Computed values

PBEsol on HSE06 geometries predicts that Sn(Si)-Cᵢ in Si (charge +1, spin 1/2, about Cs symmetry, nucleus: Si with 1 C at 1.82 Å and 3 Si at 2.34 to 2.40 Å, 1.82 Å from the atom with the most spin) (remark: sensitive to the k-mesh; rough, as it's sensitive to the k-mesh; the isotropic part lacks core polarization) has an isotropic hyperfine constant a(²⁹Si) of 7.14 MHz and a ²⁹Si anisotropic hyperfine parameter b (with A∥ = a + 2b) of -1.95 MHz.